With PBE+D3(BJ)+SOC, we obtain for Li4Na2HgPb (space group P4/mmm) a D(E) averaged from about 0.2 eV below to about 0.2 eV above EF of 0.407 states/eV per atom.

With r2SCAN+rVV10, we obtain for a 2D form of iridium dioxide a D(E) averaged from about 0.2 eV below to about 0.2 eV above EF of 0.840 states/eV per atom.

With PW91, we obtain for NiAs-type PtSn a D(E) averaged from about 0.2 eV below to about 0.2 eV above EF of 0.400 states/eV per atom and a Fermi velocity averaged over the Fermi surface of 9.113 10⁵ m/s.

Calculations on a 2D form of SnNb2Te6 with SCAN (remark: doubtful) yield a D(E) averaged from about 0.2 eV below to about 0.2 eV above EF of 0.418 states/eV per atom.

Calculations on a 2D form of InSbTe3 (+1.5% in-plane biaxial strain) with PBE (remark: doubtful) yield a D(E) averaged from about 0.2 eV below to about 0.2 eV above EF of 0.082 states/eV per atom.

With PBEsol, we obtain for ordered CdSe0.2Te0.8 (space group #139) (uniaxial [110] strain of +1%) a D(E) averaged from about 0.2 eV below to about 0.2 eV above EF of 0.440 states/eV per atom, an elastic strain energy of 0.646 meV atom⁻¹ and a uniaxial stress (+ tensile, − compressive) of 0.836 GPa.

With AM05, we obtain for ordered Hf0.8Zr0.2N (space group #166) ((010) biaxial strain, ε = +2%) a D(E) averaged from about 0.2 eV below to about 0.2 eV above EF of 0.304 states/eV per atom, an elastic strain energy of 15.19 meV atom⁻¹ and an avg. in-plane stress (+ = tension) of 10.14 GPa.

With r2SCAN, we obtain for a 2D form of NaGaTe2 (remark: doubtful) a D(E) averaged from about 0.2 eV below to about 0.2 eV above EF of 0.282 states/eV per atom.

Calculations on CSi3 (space group #156) (uniaxial [0001] strain of +1.2%) with GFN1-xTB (tight binding) yield a D(E) averaged from about 0.2 eV below to about 0.2 eV above EF of 0.061 states/eV per atom, an elastic strain energy of 1.836 meV atom⁻¹ and a uniaxial stress (+ tensile, − compressive) of 2.931 GPa.

Calculations on Li2C3 (space group #12) with LDA yield a D(E) averaged from about 0.2 eV below to about 0.2 eV above EF of 0.156 states/eV per atom.

With r2SCAN+D3(BJ), we obtain for SnMgTe2 (space group R-3m) (at 3 GPa) (remark: doubtful) a D(E) averaged from about 0.2 eV below to about 0.2 eV above EF of 0.048 states/eV per atom.

Calculations on Pt7Cu3 (space group #5) with r2SCAN yield a D(E) averaged from about 0.2 eV below to about 0.2 eV above EF of 1.125 states/eV per atom.

Calculations on ordered Hf0.5Zr0.5N (space group #187) (same cell size and shape as HfTiN2) with PBEsol yield a D(E) averaged from about 0.2 eV below to about 0.2 eV above EF of 0.226 states/eV per atom and a Fermi velocity averaged over the Fermi surface of 5.292 10⁵ m/s.

With LDA, we obtain for ZrVN2 (space group #123) a D(E) averaged from about 0.2 eV below to about 0.2 eV above EF of 0.745 states/eV per atom, a Fermi velocity averaged over the Fermi surface of 4.282 10⁵ m/s, a spin polarization ratio near the Fermi energy of 29.31 % and a maximum spin magnetic moment on a single atom of 0.576 μB.

With r2SCAN, we obtain for Li5In4 (space group P-3m1) (+2.4% uniaxial strain along [11-20], other dimensions held) a D(E) averaged from about 0.2 eV below to about 0.2 eV above EF of 0.162 states/eV per atom, an elastic strain energy of 2.369 meV atom⁻¹ and a uniaxial stress (+ tensile, − compressive) of 1.997 GPa.

With PBEsol, we obtain for MnFeAl2Sn2 (space group #115) ((001) biaxial strain, ε = -2.4%) a D(E) averaged from about 0.2 eV below to about 0.2 eV above EF of 0.659 states/eV per atom, a spin polarization ratio near the Fermi energy of -45.48 %, a maximum spin magnetic moment on a single atom of 1.990 μB, an elastic strain energy of 14.32 meV atom⁻¹ and an avg. in-plane stress (+ = tension) of -6.086 GPa.